DFT results

At the PBE+SOC level, a 2D sheet of ZrMoSe4 shows a workfunction of 5.07 eV. At the GGA-PBE level, a 2D sheet of SbVTe4 (uniaxial ΔL/L_0 = +3% along the in-plane direction orthogonal to a shortest lattice vector) shows a workfunction of 5.06 eV.